1. In4AlP4As (space group I-4m2): TPSS calculated band gap 0.9 eV